First-principles data

- α-cristobalite SiO2(101) with 4.9 F per nm², etch step (*O)SiF3 + CF3(g) → *O• + SiF3(CF3)(g) (CF3• breaking the last Si-O back bond, from the Si side; once the site has reacted with 2 HF), 1.63 nm² cell: r2SCAN+rVV10 (remark: charges from the smooth valence density) transition-state Bader charge q of the reacting silicon atom 3.19 e, transition-state Bader charge q of the reacting oxygen atom -1.05 e, transition-state Bader charge q of the reacting carbon atom 1.28 e